the study of doping limits (r2SCAN+rVV10, against HSE06's band edges) gives HfSe2I2 in C2/m a VBM-referenced Fermi energy at the hole-doping limit of -0.08 eV and an n-type pinning energy below the CBM of 0.30 eV.
the study of doping limits (r2SCAN, against HSE06's band edges) predicts that CdZn4Se5 in I-4 has a VBM-referenced Fermi energy at the hole-doping limit of -0.39 eV, an n-type pinning energy below the CBM of -0.29 eV and a max(n-type doping limit below CBM, p-type doping limit above VBM) of -0.29 eV.
the study of doping limits (r2SCAN, against HSE06's band edges) gives TiAg2CaO4 in C2/c a VBM-referenced Fermi energy at the hole-doping limit of 0.29 eV and an n-type pinning energy below the CBM of 1.40 eV.
the study of doping limits (r2SCAN, against HSE06's band edges) gives bismuth copper oxysulfide in P4/nmm a VBM-referenced Fermi energy at the hole-doping limit of -0.25 eV and an n-type pinning energy below the CBM of 0.60 eV.